gas-phase ReCl5···Si2H6 adduct formed prior to ligand exchange to ReHCl4 and SiH3SiH2Cl, triplet
functional: ωB97X-V
scissile Re–Cl bond distance: 2.32 Å
Re-Cl Mayer bond order (bond broken by the reaction): 0.99
scissile Si–H bond distance: 1.54 Å
Si-H Mayer bond order (bond broken by the reaction): 0.61
Re–H distance (bond formed in the reaction): 1.96 Å
bond order (Mayer) of the Re–H bond formed on going from reactants to products: 0.29

gaseous ReCl6
functional: PBE0-D3(BJ)
remark: spin-orbit coupling is treated only roughly
r(Re-Cl) between the central atom and the ligand: 2.269 Å
IAO net atomic charge on the central rhenium atom: 1.32 e
Bader partial charge on the Re centre: 2.24 e

the gas-phase ligand exchange ReCl5 + AlH3 → ReHCl4 + AlH2Cl
functional: ωB97X-D3(BJ)
r(Re–Cl) of the reacting bond in the first reactant: 2.29 Å
Mayer bond order of the reacting Re-Cl bond in the first reactant: 1.04
Hirshfeld partial charge on the Re atom of the first reactant: 0.46 e
Al–H bond length (reacting bond, second reactant): 1.59 Å
Al-H Mayer BO (reacting bond, reactant 2): 0.95
q(Al) (Hirshfeld, second reactant): 0.49 e